{"formula": "InCuO", "sg": "Pma2", "xc": "optB88-vdW", "remark": "doubtful: it relaxed to a cell whose proportions differ from the given one's by over 8%", "density of states within about 0.4 eV of the Fermi level [states/eV per atom]": 0.259}
{"formula": "orthorhombic AuLaCaSi3", "sg": "Amm2, orthorhombic", "case": "-2.25% biaxial strain in the (001) plane", "xc": "DFT (LDA)", "density of states within about 0.4 eV of the Fermi level [states/eV per atom]": 0.456, "mean in-plane stress, positive in tension [GPa]": -3.289}
{"formula": "cubic Pt6MgSrO8", "sg": "Pm-3, cubic", "case": "on the lattice of CaMgPt6O8", "xc": "DFT (PBE)", "remark": "doubtful", "density of states within about 0.4 eV of the Fermi level [states/eV per atom]": 0.223}
{"formula": "hexagonal Mo2HfWS8", "sg": "P-6m2, hexagonal", "xc": "DFT (LDA)", "density of states within about 0.4 eV of the Fermi level [states/eV per atom]": 0.116}